Crystal, Symmetry, System, Functional, Remark, Result
W4Mn, I4/m, "(100) face, 3.4 Å slab", r²SCAN, -, electronic DOS in a window of about ±0.2 eV centered on the Fermi energy 0.889 states/eV per atom; spin polarization near the Fermi level -38.03 %; maximum spin magnetic moment on a single atom 3.675 Bohr magnetons
WRh8, I4/mmm, "(110) surface, 11.4 Å film", HSE, -, electronic DOS in a window of about ±0.2 eV centered on the Fermi energy 0.855 states/eV per atom
IrPdZnSn, I-4m2, "(100) face, 10.3 Å slab", HSE, -, electronic DOS in a window of about ±0.2 eV centered on the Fermi energy 0.277 states/eV per atom
Ru3PtGeSi3, -, "(110)-oriented slab, t ≈ 11 Å, outermost Si atoms replaced with Pb", r²SCAN, doubtful, electronic DOS in a window of about ±0.2 eV centered on the Fermi energy 0.350 states/eV per atom
CoPt3, I4/mmm, "(100) face, 3.8 Å slab", r²SCAN, doubtful, electronic DOS in a window of about ±0.2 eV centered on the Fermi energy 0.742 states/eV per atom; spin polarization near the Fermi level -18.56 %
Ti2GaN, P6_3/mmc, -, r²SCAN, -, electronic DOS in a window of about ±0.2 eV centered on the Fermi energy 0.404 states/eV per atom
Cu3ZnAl2, Imma, "(001) face, 6.3 Å slab", r2SCAN+rVV10, doubtful, electronic DOS in a window of about ±0.2 eV centered on the Fermi energy 0.245 states/eV per atom
CsBiN, C2/m, "(010) surface, 8.1 Å film", r2SCAN+SOC, -, electronic DOS in a window of about ±0.2 eV centered on the Fermi energy 0.737 states/eV per atom